Computed values

Calculations on the reaction O-SiMe3* + Zr(NMe2)4 → O-Zr(NMe2)3* + SiMe3(NMe2) (inhibitor's displacement; following O-H* + SiMe3(NMe2) → O-SiMe3* + HNMe2; the grafted Si is bonded to one O of the surface) on silanol-terminated SiO2(101) in the α-cristobalite structure, αOH = 4.9 OH/nm² (single silanols only) (1.63 nm² cell) with ωB97M-V//r²SCAN+rVV10 (remark: not checked against measurements; other bonds change too) yield a reaction energy (from the separated reactants to the separated products) of -2.11 eV and a reaction energy (from the separated reactants to the adsorbed products, before desorption) of -1.48 eV.
Calculations on SiOC(CF3)(CHC(CF3)(O))* dissociation to Si* + hfac* on the (100) facet of iridium (hfac: hexafluoroacetylacetonate) with rev-vdW-DF2 yield a O-Si distance in the transition state (breaking bond) of 1.98 Å, a magnitude of the transition state's imaginary frequency (rigid slab) of 28 cm-1, a net Bader charge on the adsorbate in the transition state of 0.02 e and a zero-point correction to the forward barrier of -0.04 eV.
Calculations on a Zn atom (bonded to 5 O; 3.19 Å from the defect) at interstitial H (charge -1; as H on metal; nearest metals Ga at 1.7 Å, Ga at 1.8 Å, Ga at 2.7 Å, Ga at 2.9 Å and Zn at 3.2 Å) in a-InGaZnO (In:Ga:Zn = 1:4:1) with DFT (r2SCAN) (remark: not checked against measurements; a learned potential made the glass; usually not the lowest form at this charge; without the cell's charged background, about 0.2 eV higher per unit of positive charge; with the core hole its sign may differ) yield an initial-state Zn 1s binding-energy shift (relative to its element's mean in the defect-free film) of -0.51 eV and an initial-state Zn 1s binding-energy shift (relative to the same atom without the defect) of -0.18 eV.
Calculations on N diffusion along the coincidence interface of Cu(111) with bcc Ta(110) (matched at 14:10 surface cells, rotated by 10.2°, Ta strained by 3.1% and -2.7%) with DFT (r2SCAN) (remark: this method missed its lab check; an idealized interface; the defect probably lies lower away from the interface) yield an energy of the substitutional N above the most stable state of N there of 0.77 eV and an energy of the interstitial N above the most stable state of N there of 0.00 eV.
With PBEsol (partly with r²SCAN force constants) + T-matrix and Boltzmann transport, we obtain for a molybdenum atom occupying an aluminum lattice site (MoAl) in zincblende aluminium antimonide (charge +1, 2 unpaired electrons, no free-carrier scattering, 1e20 defects/cm³) (remark: the same calculation in r2SCAN missed its lab check on dopants that give free carriers; the defect's scattering is probably a little low; leaves out scattering by the defect's spin or reorientation) a lattice thermal conductivity at 300 K (free paths limited by boundaries to 20 nm) of 3.68 W/(m K), a lattice thermal conductivity at 300 K (free paths limited by boundaries to 100 nm) of 7.23 W/(m K) and a lattice thermal conductivity at 300 K (free paths limited by boundaries to 1000 nm) of 13.3 W/(m K).
Calculations on the band of the C-O stretch of CO bonded to three Rh (one mode per cell) at the reacting site after the step Ni(CO)4 → Ni(CO)3* + CO* on bare Rh(111) (1.0 nm² cell) with DFT (PBEsol) (remark: not checked against measurements; the product may have lower forms) yield an infrared intensity (per cell, field normal to the surface) of 35 km/mol.
With HSE06 on r²SCAN geometries, we obtain for an O atom (bonded to 1 In and 2 Ga; 3.72 Å from the defect) at interstitial H (charge -1; as a hydroxyl; nearest metals Ga at 2.3 Å, In at 2.7 Å, In at 2.8 Å, In at 3.1 Å and Ga at 3.2 Å) in a-InGaZnO (In:Ga:Zn = 2:3:1) (remark: such values missed their lab check; a learned potential made the glass; it may ionize in a larger cell; metals trap two of the electrons, and in HSE06 such forms are almost never as stable as charge +1) a quadrupole coupling C_Q of ¹⁷O of 4.22 MHz.
Calculations on the Si-terminated TiSi(210) slab with SiH3SiHSiH3 adsorbed (bulk axes b < c < a) with rev-vdW-DF2 (remark: this method missed its lab check; an adsorbate has partly split) yield a formation energy (against SiH4(g) and H2(g)) of -2.43 eV.
With ωB97M-V/SMD//B3LYP-D4, we obtain for the aqueous cleavage of the Si-Cl bond of Si(SiH3)3-Cl (a cluster model of silicon after a halogen's etch) by HO2⁻ (keeping its O-O bond) (3 further explicit waters, etchant at 1 mol/L, associative path) (remark: this method missed its lab check; rough, as its top isn't a saddle) a gas-phase electronic part of the Gibbs energy barrier at 25 °C of -84.5 kJ/mol, a continuum solvation part of the Gibbs energy barrier at 25 °C of 52.0 kJ/mol, a zero-point part of the Gibbs energy barrier at 25 °C of 1.7 kJ/mol, a thermal enthalpy part of the Gibbs energy barrier at 25 °C of 5.1 kJ/mol and an entropic (-TΔS) part of the Gibbs energy barrier at 25 °C of 41.4 kJ/mol.
Calculations on an O atom (bonded to 3 Ga; 3.15 Å from the defect) at interstitial H (charge +1; as a hydroxyl; nearest metals Ga at 2.4 Å, In at 2.6 Å, Ga at 2.7 Å, Ga at 2.9 Å and Ga at 3.0 Å) in amorphous InGaO_x (In/Ga = 1/5) with DFT (r2SCAN) (remark: such values missed their lab check; a learned potential made the glass) yield a quadrupole coupling C_Q of ¹⁷O of 6.81 MHz and a field-gradient asymmetry η of 0.34.
Calculations on an In atom (bonded to 5 O; 2.66 Å from the defect) at an O vacancy (charge +2; the missing O was bonded to 1 In and 3 Zn; nearest metals Zn at 1.8 Å, Zn at 2.0 Å, In at 2.7 Å, Zn at 2.7 Å and In at 3.3 Å) in amorphous In-Zn oxide (In:Zn = 2:1) with DFT (r2SCAN) (remark: such values missed their lab check, which had only other elements; a learned potential made the glass) yield a quadrupole coupling C_Q of ¹¹⁵In of -318 MHz and a field-gradient asymmetry η of 0.24.
With r²SCAN+rVV10, we obtain for single-layer AlInSSe2 with the α-In2Se3 structure, layer sequence Se–Al–S–In–Se from the bottom (the polar form is the one with its fourfold metal below, in the reversed form with its fourfold metal above, on the polar form's lattice) (remark: not checked against measurements) an energy relative to the polar form of 366.30 meV per 5-atom cell and an electrostatic potential step (vacuum above minus below) of 1.742 V.
Calculations on an O atom (neighbours Ga at 1.79 Å (which has 4 O), Zn at 1.95 Å (5 O), Zn at 1.96 Å (4 O)) in amorphous InGaZnO4 (cooled at 270 K/ps) (defect-free, quenched sample 7, 1 eV broadening, energy scale calibrated to ZnO's measured peak) with r²SCAN with a full core hole (remark: not checked against measurements; a learned potential made the glass) yield a peak cross-section of the O K-edge absorption (1st of 2 peaks) of 1.03 Mb and a peak cross-section of the O K-edge absorption (2nd of 2 peaks) of 0.65 Mb.
With DFT (r2SCAN), we obtain for tin diffusing interstitially in trigonal divanadium nitride (P-31m) a Bader charge of Sn (at the transition state) of -0.86 e, a magnetic moment of Sn (at the transition state) of 0 μB, a relaxation volume (at the transition state) of 25.9 Å³, a shortest Sn-V distance (at the transition state) of 2.35 Å and a shortest Sn-N distance (at the transition state) of 2.79 Å.
Calculations on an N atom (in NH2; bonded to 2 H, and to 2 Cu of the surface) of the adsorbed product of the step NH3 → NH2* + H* (NH3 dissociates at a bond to H) on adsorbate-free Cu(110) (coverage 0.93 per nm²) with PBEsol ΔSCF on r²SCAN+rVV10 geometries (remark: not checked against measurements; the product may have lower forms) yield a core-level N 1s binding-energy shift (relative to N bonded to 3 H in gaseous NH3, after adding the adsorbate-free surface's work function) of -3.27 eV.
With RPBE//r²SCAN+rVV10, we obtain for the removal of one surface atom as CCl2(g) on Cl adsorbed on clean diamond C(100)-2×1 with unbuckled dimers, 11.9 atoms/nm² (1.01 nm² cell) (remark: not checked against measurements; an upper bound; r2SCAN+rVV10's magnetism here may be an artefact) a removal energy (at the easiest site found, with any ligands taken from the surface) of 2.74 eV.
Calculations on an O atom (bonded to 4 Zn; 3.94 Å from the defect) at interstitial H (charge +1; as a hydroxyl; nearest metals Ga at 2.4 Å, Zn at 2.4 Å, Zn at 2.5 Å, Zn at 2.9 Å and Zn at 3.0 Å) in amorphous GaZnO_x (Ga/Zn = 1/2) with HSE06 on r²SCAN geometries (remark: such values missed their lab check; a learned potential made the glass; includes a lasting rearrangement of the glass) yield a quadrupole coupling C_Q of ¹⁷O of -1.71 MHz.
With PBE0-D3(BJ)//ωB97X-D3(BJ), we obtain for an intermediate of the gas-phase protolysis Ir(hfac)(CO)2 + HI → IrI(CO)2 + Hhfac (singlet, whose only reacting bonds are the old Ir-O and the new Ir-I; Hhfac: hexafluoroacetylacetone (enol), hfac: hexafluoroacetylacetonate) (remark: not checked against measurements) an enthalpy at 298 K relative to the separated reactants of -70.2 kJ/mol.
Calculations on Ag interstitial near the amorphous Al2O3/amorphous InGaZn4O7 interface (0.1 Å into the amorphous InGaZn4O7 from interface 1, bonded to 4 O at charge +3, bonded to 4 O + 1 Zn at charge +1) with hybrid DFT (HSE06) (remark: one site in one model; the defect moves or rebonds away from this site) yield a net spin moment (charge state +1) of 0.00 μB, a length of the Ag atom's shortest bond, to O (charge state +1) of 2.225 Å and an intrinsic atomic orbital (IAO) charge of the Ag atom (charge state +1) of 0.75 e.
Calculations on polar orthorhombic (Pca21) ZrO2 with Sc on 6.25% of the cation sites and V on 6.25% of the cation sites (stress-free, one quasi-random Zr28Sc2V2O64 cell, uniform polarization reversal with the polar and spacer layers swapping roles) with DFT (r2SCAN) (remark: the same calculation in r2SCAN+rVV10 missed its lab check; real films switch at far lower fields) yield an intrinsic coercive field from the path's steepest slope (forward) of 4.2 MV/cm and an intrinsic coercive field from the path's steepest slope (backward) of 6.5 MV/cm.
With DFT (r2SCAN), we obtain for a Ga atom (bonded to 4 O; 2.88 Å from the defect) at an O vacancy holding two H (charge +2; as one H on metal and a hydroxyl; the missing O was bonded to 2 In and 1 Zn; nearest metals In at 1.8 Å, Zn at 2.5 Å, Zn at 2.7 Å, In at 2.8 Å and Zn at 3.2 Å) in amorphous In-Ga-Zn oxide (In:Ga:Zn = 2:1:2) (remark: such values missed their lab check; a learned potential made the glass; the structure isn't a minimum in HSE06; includes a lasting rearrangement of the glass) a quadrupole coupling C_Q of ⁷¹Ga of -9.1 MHz and a field-gradient asymmetry η of 0.78.
With RPBE//r²SCAN+rVV10, we obtain for the ligand transfer F* + BCl3 → Cl* + BFCl2, which hands Cl to a top Sn atom (originally bonded to 6 F; already with 1 Cl in place of as many F) on SnF4(001) (1.65 nm² cell) (remark: r2SCAN+rVV10 missed its lab check on barriers) an activation barrier (from the adsorbed state) of 0.98 eV, a transition-state energy (relative to the separated reactants) of 1.22 eV and a reverse barrier (from the adsorbed products) of 0.40 eV.
With LC-ωPBE-D3(BJ)/SMD//B3LYP-D4, we obtain for acid hydrolysis of the Ga–N bond in the GaN cluster model GaF2(H2O)-NHGa(OH)2(H2O) by aqueous H3O⁺ (3 further explicit waters, etchant at 1 mol/L, hydrolysis) (remark: this method missed its lab check; the metal has fewer neighbors than in many solids, so may react far more easily than its film; the metal may hold too few waters; ωB97M-V's barriers on metals are below measured ones; forms with a further bridge, which can be much lower, were left out) a Gibbs energy barrier at 25 °C (largest rise from the reactants or any minimum reached first) of 77.3 kJ/mol and a log10 of the Eyring rate per bond in s⁻¹ (25 °C, 1 mol/L of etchant) of -0.8.
With RPBE, we obtain for Mn diffusion along the coincidence-site-lattice interface between Rh(111) and β-Si3N4(0001) (matched at 25:3 surface cells, rotated by 30°, Si3N4 strained by 2% and 2%) (remark: the same calculation in r2SCAN missed its lab check; an idealized interface) an activation energy including any defect formation (along [-101]) of 2.57 eV, an activation energy including any defect formation (along [1-21]) of 2.57 eV, an activation energy in the easiest direction minus the bulk's of -0.76 eV and an activation energy in the easiest direction minus the bulk's, plus the segregation energy of -1.09 eV.
Calculations on an In atom (neighbours O at 2.02, 2.08, 2.20, 2.24, 2.26 and 2.49 Å; nearest metal Zn at 2.85 Å; 2.74 Å from the defect) at interstitial H (charge +1; as a hydroxyl; nearest metals Zn at 2.4 Å, Zn at 2.4 Å, Zn at 2.6 Å, Zn at 2.6 Å and In at 2.7 Å) in amorphous InZnO_x (In/Zn = 1/5) with DFT (r2SCAN) (remark: not checked against measurements; a learned potential made the glass; without the cell's charged background, about 0.2 eV higher per unit of positive charge; with the core hole its sign may differ) yield an initial-state In 1s binding-energy shift (relative to its element's mean in the defect-free film) of -0.15 eV and an initial-state In 1s binding-energy shift (relative to the same atom without the defect) of 0.19 eV.
With DFT (r2SCAN), we obtain for grain boundary diffusion of O along the Σ5 (310)[001] symmetric tilt grain boundary in fcc Au (remark: this method missed its lab check) an activation energy including any defect formation (along [001]) of 0.32 eV, an activation energy including any defect formation (along [1-30]) of 0.58 eV, an activation energy in the easiest direction minus the bulk's of -0.25 eV and an activation energy in the easiest direction minus the bulk's, plus the segregation energy of -0.83 eV.
With r²SCAN+rVV10 on r²SCAN geometries, we obtain for an extra Mn atom in porous organosilicate glass (SiCOH) with two methyl groups to three Si (mean over cells' lowest sites) (remark: not checked against measurements; the glass is a bond-switching model) a transition level above valence band (+2/+1) of 2.62 eV and a transition level above valence band (+1/0) of 3.17 eV.
Calculations on the gas-phase dissociation WCl5(NHtBu) → WCl5 + NHtBu with r²SCAN-D4//ωB97X-D3(BJ) (remark: not checked against measurements) yield a bond dissociation energy at 0 K of 2.25 eV.
With r²SCAN+rVV10, we obtain for bare Al(100) following sulfur adsorption, 0.8 × 10¹⁴ cm⁻² S added (1.27 nm² cell) (remark: from a provisional projection) a mean ICOHP of the intact back bonds to Al before the modification (surface Al bonded to 1 S of the added atoms) of -2.06 eV and a mean ICOHP of the intact back bonds to Al after the modification (surface Al bonded to 1 S of the added atoms) of -1.69 eV.
With HSE06 ΔSCF on r²SCAN+rVV10 geometries, we obtain for a surface In atom (bonded to 5 O, and to O of the adsorbate; 1.7 Å below the adsorbate-free surface's top heavy atom; one of 2 alike) beside reacted acetic acid (split into C2H3O2 (on In) and H (on O)) on hydroxylated bixbyite In2O3(111), with 3.4 bridging OH per nm² (coverage 0.56 per nm²) (remark: its calibration, in a metal, may not carry over; other products may be lower) a core-level In 3d5/2 binding energy (from the vacuum level of the adsorbate-free surface, calibrated to one measured line) of 448.61 eV.
With harmonic transition-state theory on rev-vdW-DF2, we obtain for the reaction Ru(C2H5)Cp(CO)2* → Ru(C2H5)Cp(CO)* + CO* on Ru(10-11) (remark: this method missed its lab check on barriers; the saddle is mainly another motion than the bond's breaking) a log10 of the forward rate constant in s⁻¹ (200 °C) of 8.3, a log10 of the forward rate constant in s⁻¹ (300 °C) of 9.1 and a log10 of the forward rate constant in s⁻¹ (400 °C) of 9.7.
With HISS, we obtain for Sn on Ga's site with added F near the interface of amorphous Al2O3 on amorphous InGaZnO4 (0.6 Å into the amorphous InGaZnO4 from interface 1) (remark: one site in one model; the passivant doesn't stay bonded at the defect; its depth differs with its charge; not checked against measurements) a binding energy (positive if bound) relative to a free F atom (Fermi level at mid-gap of amorphous InGaZnO4) of 2.98 eV and a binding energy (positive if bound) relative to a free F atom (Fermi level at the CBM of amorphous InGaZnO4) of 4.76 eV.